DFT results

1. KLaSn2O6 [P4/mmm], +1.5% biaxial strain in the (001) plane: PBE out-of-plane strain normal to (001) -0.853 %
2. NiCoIr10Mg4B4 [P4/m], -2.4% biaxial strain in the (001) plane: PBEsol out-of-plane strain normal to (001) 1.775 %
3. Al5NiCo4 [P4/m], -2.4% biaxial strain in the (001) plane: PBE out-of-plane strain normal to (001) 3.400 %
4. ZrSi3O8 [P-4m2], +1.5% biaxial strain in the (001) plane: PBEsol out-of-plane strain normal to (001) -2.094 %
5. ZnCuSrGe2 [I-4m2], -0.75% biaxial strain in the (001) plane: PBEsol (remark: doubtful) out-of-plane strain normal to (001) 0.529 %
6. ZnMg4O5 [I4/m], -2% biaxial strain in the (001) plane: PBEsol out-of-plane strain normal to (001) 1.542 %
7. SnAlPr [I41md], -1.5% biaxial strain in the (001) plane: PBE out-of-plane strain normal to (001) 1.095 %
8. Pb3S2Se [I4/mmm], +1% biaxial strain in the (001) plane: PBEsol out-of-plane strain normal to (001) -0.195 %
9. Al2AgCuSe4 [I-4], -2% biaxial strain in the (001) plane: PBEsol out-of-plane strain normal to (001) 2.661 %
10. Bi4Ni3 [C2/m], +3% biaxial strain in the (001) plane: PBE out-of-plane strain normal to (001) -3.402 %
11. Al8Cu4Y [I4/mmm], -1.5% biaxial strain in the (001) plane: PBEsol out-of-plane strain normal to (001) 0.927 %
12. Pb2Mg2Ba [P4/nmm], +1.5% biaxial strain in the (001) plane: PBEsol out-of-plane strain normal to (001) -1.357 %
13. InGaCu2Se4 [I-4], +1.2% biaxial strain in the (001) plane: PBEsol out-of-plane strain normal to (001) -1.538 %
14. FeSrO2 [P4/mmm], +2.4% biaxial strain in the (001) plane: PBEsol out-of-plane strain normal to (001) -1.891 %
15. Ga2CdGeN4 [I-4], -0.75% biaxial strain in the (001) plane: PBEsol out-of-plane strain normal to (001) 0.839 %
16. rutile SnO2 [P42/mnm], -1% biaxial strain in the (001) plane: PBE out-of-plane strain normal to (001) 0.701 %
17. CsAgO [I4/mmm], -1% biaxial strain in the (001) plane: PBE out-of-plane strain normal to (001) 0.737 %
18. VAlAs2Br2 [I-4m2], +1% biaxial strain in the (001) plane: PBEsol (remark: doubtful) out-of-plane strain normal to (001) -0.614 %
19. Ba2MnFeO6 [P4/mmm], +3% biaxial strain in the (001) plane: PBEsol out-of-plane strain normal to (001) -2.147 %
20. rutile GeO2, -0.5% biaxial strain in the (001) plane: PBEsol out-of-plane strain normal to (001) 0.309 %
21. SnPbSeTe [P4/mmm], -1.5% biaxial strain in the (001) plane: PBE out-of-plane strain normal to (001) 0.206 %
22. kesterite SnZnCu2Se4, +1% biaxial strain in the (001) plane: PBE out-of-plane strain normal to (001) -1.209 %
23. Cr2As [P4/nmm], -1% biaxial strain in the (001) plane: LDA out-of-plane strain normal to (001) 0.616 %
24. antiferrodistortive TiSrO3, -1.2% biaxial strain in the (001) plane: PBE out-of-plane strain normal to (001) 0.898 %